{"formula": "ordered Sr0.5Ca0.5ZnGe", "sg": "P-3m1", "xc": "r²SCAN", "absorptive part of the interband relative permittivity at 3 eV": 9.2, "absorptive part of the interband relative permittivity at 5 eV": 6.7}
{"formula": "AlCu4S4", "sg": "I-42m", "xc": "r²SCAN", "absorptive part of the interband relative permittivity at 0.5 eV": 8.7, "absorptive part of the interband relative permittivity at 0.75 eV": 2.3, "absorptive part of the interband relative permittivity at 1 eV": 1.1, "absorptive part of the interband relative permittivity at 1.25 eV": 0.53, "absorptive part of the interband relative permittivity at 1.5 eV": 0.31, "absorptive part of the interband relative permittivity at 2 eV": 0.21}
{"formula": "La2Pt4Sb3Sn", "sg": "P-4m2", "xc": "r²SCAN", "absorptive part of the interband relative permittivity at 0.5 eV": 45, "absorptive part of the interband relative permittivity at 0.75 eV": 30, "absorptive part of the interband relative permittivity at 1 eV": 22, "absorptive part of the interband relative permittivity at 1.25 eV": 16, "absorptive part of the interband relative permittivity at 1.5 eV": 15, "absorptive part of the interband relative permittivity at 2 eV": 18}
{"formula": "shandite-type Rh3S2Tl2", "xc": "r²SCAN", "absorptive part of the interband relative permittivity at 3 eV": 11, "absorptive part of the interband relative permittivity at 5 eV": 6.6}
{"formula": "AuOSc3", "sg": "I4/mcm", "xc": "r²SCAN", "absorptive part of the interband relative permittivity at 0.5 eV": 24, "absorptive part of the interband relative permittivity at 0.75 eV": 21, "absorptive part of the interband relative permittivity at 1 eV": 24, "absorptive part of the interband relative permittivity at 1.25 eV": 18, "absorptive part of the interband relative permittivity at 1.5 eV": 17, "absorptive part of the interband relative permittivity at 2 eV": 16}
{"formula": "Y3Te4", "sg": "C2/m", "xc": "r2SCAN+rVV10", "absorptive part of the interband relative permittivity at 3 eV": 7.9, "absorptive part of the interband relative permittivity at 5 eV": 8.6}
{"formula": "Ca4AgGa", "sg": "C2/c", "xc": "r²SCAN", "absorptive part of the interband relative permittivity at 3 eV": 2.7, "absorptive part of the interband relative permittivity at 5 eV": 3.3}
{"formula": "La2Pt5Zn5", "sg": "Pmmm", "xc": "r²SCAN", "absorptive part of the interband relative permittivity at 3 eV": 9.0, "absorptive part of the interband relative permittivity at 5 eV": 7.1}